DFT results

formula  symmetry  system  method  remark  result
La substituting for Al at the 180° domain wall on (101̄0) in wurtzite AlN  -  the zigzag inversion boundary IDB*, charge 0, one defect per 93 Å² of wall  HSE06 on r2SCAN+rVV10 geometries  not checked against measurements  magnitude of ΔE between the domains on either side of the wall 0.000 eV
amorphous In-Zn oxide (In:Zn = 1:1)  -  In atom (bonded to 5 O; 2.73 Å from the defect) at interstitial H (charge +1; as a hydroxyl; nearest metals In at 2.5 Å, In at 2.7 Å, In at 2.7 Å, Zn at 2.8 Å and Zn at 2.9 Å)  HSE06 on r2SCAN geometries  such values missed their lab check, which had only other elements; a learned potential made the glass; includes a lasting rearrangement of the glass; the sign means little, as η is near 1  ¹¹⁵In quadrupolar coupling constant C_Q -227 MHz
restructured pre-fluorinated m-HfO₂(1̄11) carrying F, after O-to-F exchange of 0.8 O nm⁻² at 2 F per O removed  -  1.31 nm² cell  RPBE//r2SCAN+rVV10  a rebuilt layer, which a real surface needn't reach  modification-induced vacuum level shift, measured against the potential deep inside the slab 0.43 eV
gas-phase dissociation MoO2Cl2(NHMe2)⁺ (in loosely held pieces) → MoOCl2(NHMe2) + O⁺  -  -  ωB97M-V//ωB97X-D3(BJ)  not checked against measurements; a ground state's spin is unsure  D(0 K) 10.48 eV
Te + Au system (two neutral atoms in free space)  -  lowest electronic state found, relative to the separate atoms  scalar-relativistic Hartree-Fock  not checked against measurements  pair interaction energy at an interatomic distance of 0.4 Å 8811.2 eV; pair interaction energy at an interatomic distance of 0.45 Å 6155.3 eV; pair interaction energy at an interatomic distance of 0.5 Å 4457.7 eV; pair interaction energy at an interatomic distance of 0.6 Å 2507.4 eV; pair interaction energy at an interatomic distance of 0.7 Å 1456.7 eV; pair interaction energy at an interatomic distance of 0.8 Å 871.8 eV
MFM capacitor at V = 0 (film: Pca21 HfO₂ (001), both electrodes: Rh (111))  -  8 cation planes thick, fcc Rh strained to fit the film, abrupt single-domain model, polarization counted from cubic fluorite  r2SCAN+rVV10  not checked against measurements; the electrode is strained by up to 5.8%  out-of-plane polarization ratio P_mid-film/P_bulk 110 %
7-layer stack of BN in Ab Bc Ca Ab Bc Ca Ab stacking  -  sites lettered from the bottom, anions in capitals  LDA  not checked against measurements  interlayer gap d between layers 1 and 2 from the bottom, measured between facing atomic planes 3.227 Å; interlayer gap d between layers 2 and 3 from the bottom, measured between facing atomic planes 3.232 Å; interlayer gap d between layers 3 and 4 from the bottom, measured between facing atomic planes 3.232 Å; interlayer gap d between layers 4 and 5 from the bottom, measured between facing atomic planes 3.232 Å; interlayer gap d between layers 5 and 6 from the bottom, measured between facing atomic planes 3.232 Å; interlayer gap d between layers 6 and 7 from the bottom, measured between facing atomic planes 3.228 Å
zincblende GeSi  F4̄3m  Mn(Si), an ordered alloy, in its lowest form at each charge  HSE  it may have changed its form; not checked against measurements  strain-induced shift in formation energy for the lowest-energy defect orientation, uniaxial stress along [110], -1% strain, q = -1, EF = E_VBM -117 meV
α-silicon nitride  -  Ir(Si), on the 6c site with 4 N neighbours at a mean 1.74 Å  r2SCAN with HSE06 band edges  a further charge may be stable; a charge may not be stable; the carriers may be the host's own  maximum stable charge state, q_max 2 e
Si₂N₂O (disilicon dinitride oxide)  Cmc2₁  C(N), charge 0, spin 1/2, about C1 symmetry, nucleus: Si with 1 O at 1.62 Å and 3 N at 1.72 to 1.73 Å, 4.44 Å from the atom with the most spin  PBEsol on HSE06 geometries  -  Voronoi spin population of the atom 0.004 electrons
glassy InGaZnO₄  -  O atom (bonded to 2 In and 2 Zn; 3.23 Å from the defect) at interstitial H (charge -1; as a hydroxyl; nearest metals Ga at 2.4 Å, In at 2.5 Å, In at 2.7 Å, In at 2.9 Å and In at 3.1 Å)  LAK on r2SCAN geometries  such values missed their lab check; a learned potential made the glass; metals trap two of the electrons, and in HSE06 such forms are almost never as stable as charge +1; includes a lasting rearrangement of the glass; the sign means little, as η is near 1  C_Q (e²qQ/h) of ¹⁷O 0.86 MHz
polar Pca2₁ Hf₀.₅Zr₀.₅O₂ with cation-site fractions of 6.25% Lu and 6.25% Ta  -  stress-free, one quasi-random Hf14Zr14Lu2Ta2O64 cell, single domain, axis 1 the long one and 3 along the polarization as counted from fluorite  r2SCAN+rVV10  not checked against measurements  d33 piezoelectric coefficient -2.4 pm/V; d31 piezoelectric coefficient -2.8 pm/V; d32 piezoelectric coefficient -2.2 pm/V; d15 piezoelectric coefficient -2.6 pm/V; d24 piezoelectric coefficient 7.6 pm/V; effective piezoelectric coefficient d33,f of a clamped film along c -3.93 pm/V